First-principles data

- In5Ga2AlAs8 [P-4], (110) surface: r2SCAN surface energy per unit area 0.6 J/m²
- Sr$_{3}$BSbN$_{2}$(102) [No. 19]: r2SCAN+rVV10 surface energy per unit area 0.7 J/m²
- Mo$_{3}$W$_{3}$Zr$_{4}$Si$_{2}$(0001) [No. 187]: r2SCAN surface energy per unit area 2.4 J/m²
- Ga$_{5}$Ru$_{4}$Ti(001) [No. 129]: r2SCAN surface energy per unit area 1.1 J/m²
- CsBa3Mg7Al9N16 [P1], (3-10) surface: r2SCAN surface energy per unit area 1.1 J/m²
- Ca$_{5}$Si$_{2}$O$_{10}$(10$\bar{1}$) [No. 14]: r2SCAN surface energy per unit area 1.0 J/m²
- NaGdAg$_{3}$Ir$_{3}$S$_{8}$O$_{32}$(201) [No. 5]: r2SCAN (remark: may be polar) surface energy per unit area 0.6 J/m²
- Ti$_{5}$ScN$_{3}$(100) [No. 12]: r2SCAN surface energy per unit area 1.7 J/m²
- NbTa$_{3}$Sr$_{2}$Ba$_{2}$O$_{14}$(010) [No. 8]: r2SCAN surface energy per unit area 1.0 J/m²
- Na14Cd3Sb4O20 [P-1], (11-1) surface: r2SCAN surface energy per unit area 0.7 J/m²
- ZrSn3O8 [Pmmm], (100) surface: r2SCAN surface energy per unit area 1.3 J/m²
- B2 CoFe(211): r2SCAN surface energy per unit area 2.9 J/m²